{"formula": "monoclinic HfO2", "case": "substitutional zirconium on the hafnium site adjacent to substitutional indium on the hafnium site, charge 0, spin 1/2, about C1 symmetry, nucleus: Hf with 7 O at 2.05 to 2.24 Å, 2.11 Å from the atom with the most spin", "xc": "HSE06", "remark": "the isotropic part lacks core polarization", "A_iso(¹⁷⁷Hf) [MHz]": -15.9, "¹⁷⁷Hf dipolar HFC A_dip (A∥ = A_iso + 2A_dip) [MHz]": -0.65}